Simulation summary

Crystal & System & Method & Remark & O K-edge XAS onset shift vs. the same atom in the defect-free structure [eV] & Defect-induced shift of the same atom's O K-edge absorption centroid [eV] \\
\hline
amorphous InGaZnO_x (In/Ga/Zn molar ratio 1/4/1) & O atom (neighbours In at 2.08 Å (which has 5 O), In at 2.12 Å (5 O), In at 2.12 Å (6 O); 2.32 Å from the defect) at an O vacancy (charge +2; the missing O was bonded to 3 In and 1 Ga; nearest metals In at 2.4 Å, In at 2.5 Å, In at 2.5 Å, Ga at 2.5 Å and Ga at 3.2 Å) & LAK with a full core hole on r²SCAN geometries & such values missed their lab check; a learned potential made the glass; includes a lasting rearrangement of the glass & -0.69 & -0.34 \\